Calculated properties

WMgF6 (space group No. 148) by r2SCAN+U => root-mean-square displacement of Mg along one axis at 298 K 0.104 angstrom, root-mean-square displacement of W along one axis at 298 K 0.092 angstrom, root-mean-square displacement of F along one axis at 298 K 0.134 angstrom
SmNaTe2 (space group No. 166), holes by r2SCAN + spin-orbit coupling (remark: The undoped crystal's own electrons and holes change the coefficient by 10 μV/K or more up to 10¹⁸ per cm³ at 900 K, and the second set's often at heavier doping and lower temperature too. Those values hang on the gap, and on giving electrons and holes the same relaxation time. r2SCAN usually makes a gap too narrow. In the DFT code and without spin-orbit coupling, HSE06 gives these bands a gap of 1.72 eV) => 600 K Seebeck coefficient when doped to 1e+18 carriers per cubic centimeter 551 μV K⁻¹, 600 K Seebeck coefficient when doped to 1e+19 carriers per cubic centimeter 357 μV K⁻¹, 600 K Seebeck coefficient when doped to 1e+20 carriers per cubic centimeter 187 μV K⁻¹, 600 K Seebeck coefficient when doped to 1e+21 carriers per cubic centimeter 54 μV K⁻¹
Ta5Si (space group Cmmm) by DFT-r2SCAN => Drude plasma frequency in the a direction 3.9 eV, Drude plasma frequency along b 3.2 eV, c-axis plasma frequency 4.2 eV
GaYBa2S5 (space group No. 2), holes by r2SCAN + spin-orbit coupling => 900 K Seebeck coefficient when doped to 1e+18 carriers per cubic centimeter 699 μV K⁻¹, 900 K Seebeck coefficient when doped to 1e+19 carriers per cubic centimeter 501 μV K⁻¹, 900 K Seebeck coefficient when doped to 1e+20 carriers per cubic centimeter 306 μV K⁻¹, 900 K Seebeck coefficient when doped to 1e+21 carriers per cubic centimeter 136 μV K⁻¹
SrB2S4 (space group No. 148), conduction electrons by HSE06 + spin-orbit coupling => 900 K Seebeck coefficient when doped to 1e+18 carriers per cubic centimeter -769 μV K⁻¹, 900 K Seebeck coefficient when doped to 1e+19 carriers per cubic centimeter -571 μV K⁻¹, 900 K Seebeck coefficient when doped to 1e+20 carriers per cubic centimeter -373 μV K⁻¹, 900 K Seebeck coefficient when doped to 1e+21 carriers per cubic centimeter -174 μV K⁻¹
In2MgGeN4 (space group No. 121) by r2SCAN + spin-orbit coupling (remark: The undoped crystal's own electrons and holes change the coefficient by 10 μV/K or more up to 10¹⁸ per cm³ at 900 K, and the second set's often at heavier doping and lower temperature too. Those values hang on the gap, and on giving electrons and holes the same relaxation time. r2SCAN usually makes a gap too narrow. HSE06 gives these bands a gap of 1.94 eV) => undoped conductivity σ along lattice vector a divided by scattering time τ at 900 K 0.0046 ×10¹⁸ per Ω m s, intrinsic c-axis conductivity per unit relaxation time (σc/τ) at T = 900 K 0.0041 ×10¹⁸ per Ω m s
ZnIn2SeS3 (space group P1) by r2SCAN+rVV10 and r2SCAN (remark: signs depend on the cell's orientation) => piezoelectric charge coefficient d21 0.0 pC/N, piezoelectric charge coefficient d22 -0.4 pC/N, piezoelectric charge coefficient d23 0.5 pC/N, piezoelectric charge coefficient d24 3.1 pC/N, piezoelectric charge coefficient d25 7.9 pC/N, piezoelectric charge coefficient d26 -0.3 pC/N
Cr3Ti4P6O24 (space group No. 2) by r2SCAN+U => heat of formation -2.7 eV atom⁻¹
cubic NaSbO3 (space group No. 227) by DFT-r2SCAN => frequency of the highest phonon mode 843 1/cm, average phonon frequency ⟨ω⟩ 352 1/cm, TD derived from the average phonon frequency 676 K, largest gap in the vibrational density of states (VDOS) 100 1/cm, zero-point energy 65.5 meV atom⁻¹, specific isochoric heat capacity cv at T = 298 K 0.498 J/(g K)
YP5 (space group No. 11), conduction electrons by HSE06 + spin-orbit coupling => maximum power factor divided by relaxation time at 300 K 3.7 ×10¹⁰ W/(m K² s), maximum power factor divided by relaxation time at 600 K 10 ×10¹⁰ W/(m K² s), maximum power factor divided by relaxation time at 900 K 20 ×10¹⁰ W/(m K² s)
Al2O3 (space group No. 61), at 600 K by DFT-r2SCAN => intragrain lattice thermal conductivity along a for a grain size of 100 nm 8.8 W m-1 K-1, κL along b in a single 100 nm grain 7.7 W m-1 K-1, lattice thermal conductivity κL of an individual 100 nm crystallite along the c axis 7.0 W m-1 K-1
β-Li3PO4 (space group No. 31) by DFT-r2SCAN (remark: signs depend on the cell's orientation) => piezoelectric tensor component e15 -0.22 C/m², piezoelectric tensor component e24 -0.22 C/m², piezoelectric tensor component e31 -0.33 C/m², piezoelectric tensor component e32 -0.32 C/m², piezoelectric tensor component e33 0.64 C/m²